First-principles data

We ran r²SCAN+D3(BJ)-ATM on a substitutional La impurity at the Y site (8-fold site) in orthorhombic Y<sub>3</sub>TaO<sub>7</sub> [Cmcm] (1 in 12) and found that its calculated largest energy gap near the Fermi level is 4.109 eV and its calculated energy gap between occupied and unoccupied states is 4.109 eV. When tetragonal LaPdAuGe<sub>2</sub> [P4/nmm] is calculated with PET-MAD-S 1.6 (machine-learned potential), the bulk modulus B<sub>0</sub> is 100 GPa. We ran DFT-r2SCAN on a substitutional Zn impurity at the Pb site in pyrite-type PbO<sub>2</sub> [Pa-3] (1 in 8) and found that its net spin magnetic moment per cell is 2.031 μB and its largest on-site spin moment is 0.266 μB. When cubic CuSnSb [F-43m] is calculated with DFT-r2SCAN, the lattice parameter along the a axis is 6.515 Å. When HgZn2SeTe2 [P3m1] is calculated with DFT-HSE06, the calculated largest energy gap near the Fermi level is 0.466 eV and the calculated energy gap between occupied and unoccupied states is 0.466 eV. We ran DFT-PBEsol on a neutral Ir-on-Y antisite in Y2Ir3Ga [R-3m] (48-atom cell) and found that its mean density of states in a window of roughly ±0.4 eV centred on E<sub>F</sub> is 0.686 states/eV per atom. We ran PET-MAD-S 1.6 (machine-learned potential) on tetragonal Ra<sub>2</sub>TeH<sub>2</sub> [I4/mmm] and found that its c<sub>44</sub> is 9.27 GPa, its isotropic Poisson ratio (VRH) is 0.326, its longitudinal sound speed in the polycrystalline material is 2.676 km s⁻¹, its isotropic aggregate V<sub>S</sub> is 1.361 km s⁻¹ and its Debye characteristic temperature from elastic data is 144.9 K. When a neutral In vacancy (next to 2 As and 2 P) in In5N2PAs2 [Imm2] (30-atom cell) is calculated with DFT (LDA), the mean density of states in a window of roughly ±0.4 eV centred on E<sub>F</sub> is 0.287 states/eV per atom. We ran DFT-PBEsol on a substitutional Mg impurity at the Tl site in rhombohedral GdTlSe<sub>2</sub> [R-3m] (1 in 7) and found that its lattice parameter along the a axis is 4.157 Å, its lattice parameter c is 22.37 Å, its mean dopant–neighbour distance over the 6 closest atoms is 3.123 Å and its relative change in mean atomic volume is -1.419 %. When the (110) surface of MgSc3Ru2 [P4/mmm] (6.8 Å film) is calculated with r²SCAN+D3(BJ)-ATM, the mean density of states in a window of roughly ±0.2 eV centred on E<sub>F</sub> is 0.913 states/eV per atom. We ran DFT-r2SCAN on Ga substituting for Ge in LaZrGe [I4/mmm] (1 in 10) and found that its mean density of states in a window of roughly ±0.4 eV centred on E<sub>F</sub> is 1.196 states/eV per atom. When rhombohedral Y<sub>2</sub>PTe [R-3m] is calculated with DFT-r2SCAN, the mean density of states in a window of roughly ±0.4 eV centred on E<sub>F</sub> is 0.347 states/eV per atom.